Computed values

- beta-Ga2O3 (C2/m, no. 12), F in an interstitial position, in the q = -1 charge state: PBEsol on-site force constant of F along the softest direction 6.8 eV/Å², intermediate principal on-site spring constant k_mid of fluorine 12.1 eV/Å², on-site force constant of F along the stiffest direction 14.1 eV/Å²
- CO2(ads) → CO(ads) + O(ads) on Si-terminated tetragonal MoSi2(112): optB88-vdW//rev-vdW-DF2 (remark: not checked against measurements) ΔE_r (each adsorbed species calculated separately) -0.16 eV